Simulation summary

r²SCAN gives Al2CoIr2MoTi2 (P-4m2, tetragonal) (remark: doubtful) a formation energy of -0.76 eV per atom. GGA-PBEsol predicts that Zn5MgS4Te2 (R3, rhombohedral) has a formation energy of -0.74 eV per atom. HSE gives AlNb6Sb (Pm-3, cubic) (remark: doubtful: it includes the strain energy of another functional's geometry) a formation energy of -0.32 eV per atom. LDA gives BaSiAs2O8 (C2/m, monoclinic) (remark: doubtful: it includes the strain energy of another functional's geometry) a formation energy of -2.21 eV per atom. RPA@r²SCAN gives Ti4C3As (R-3m, rhombohedral) a formation energy of -0.89 eV per atom. HSE gives InV3 (P4/mmm, tetragonal) a formation energy of -0.06 eV per atom. HSE gives GaAlB2As4 (Ima2) a formation energy of -0.10 eV per atom. HSE predicts that KGeP (R3m, rhombohedral) (remark: doubtful: it includes the strain energy of another functional's geometry) has a formation energy of -0.32 eV per atom. SCAN gives L12 AgCu3 (remark: doubtful: it includes the strain energy of another functional's geometry) a formation energy of 0.09 eV per atom. LDA gives AlAg (Pm-3m, cubic) a formation energy of -0.01 eV per atom. LDA predicts that VSiCSn (Pmm2, orthorhombic) (remark: doubtful: it includes the strain energy of another functional's geometry) has a formation energy of 0.90 eV per atom. MACE-MPA-0 (machine-learned potential) predicts that Nb3Ta5 (P4/mmm) has a formation energy of -0.01 eV per atom.